Calculated properties

Q: What does transition-state theory on rev-vdW-DF2//r²SCAN+rVV10 give for the reaction O-H* + MoO2Cl2 → O-MoO2Cl* + HCl at a full inhibitor layer of trimethoxy(phenyl)silane (bound by SiPh(OMe)3 + H* → SiC8H11O2* + CH4O; 2.1 per nm²), less one molecule per cell, on amorphous SiO2 with 4.1 OH per nm² (1.45 nm² cell, gas at 10 Pa) (remark: not checked against measurements; one patch of a glass that a learned potential made; the reference layer relaxed to a lower form; the slab has a lower form; with estimated vibrations)?
A: The Arrhenius parameter Ea for the rate constant from the adsorbed state at 400 °C is 0.80 eV, the log10 of the rate constant from the adsorbed state in s⁻¹ at 400 °C is 7.2, the log10 kr (reverse reaction, kr in s⁻¹) at 400 °C is 10.9, the Arrhenius activation energy for product desorption into the gas phase at 400 °C is 0.31 eV, the log10 k_des (k_des in s⁻¹) for the gaseous product at 400 °C is 13.1 and the log10 of the reaction probability per impingement at T = 400 °C is -4.7.